First-principles data

crystal, space group, system, method, remark, result
NdGeSi, Imma, -4.5% biaxial strain in the (001) plane, PET-OMat-S (machine-learned potential), doubtful: it relaxed to a cell whose proportions differ from the given one's by over 8%, volume 21 Å3/atom
ZrSiN2O, "Cc, No. 9", -, PBE, -, electron band mass 2.23 mₑ
InTlNP, "R3m, No. 160", -, LDA, doubtful, ⟨vF⟩ 4.129 10⁵ m/s
SnIn, "P63/mmc, No. 194", ε_biax = +1% in the (11-20) plane, PBE+D3(BJ), doubtful, ⟨vF⟩ 10.81 10⁵ m/s
ordered WGe0.5Si1.5, "Aem2, No. 39", -, r2SCAN, -, calculated VBM–CBM gap 0.0 eV
SnSrS2, "P21/c, No. 14", -, r2SCAN, -, mean distance between the strontium site and the 6 closest atoms 3.043 Å
InGaSe2, I222, -, BLYP, -, calculated VBM–CBM gap 0.2 eV
Ba2ZrTiO6, P4/mmm, +2% biaxial strain in the (110) plane, PBE, -, lattice strain perpendicular to the (110) planes -1.194 %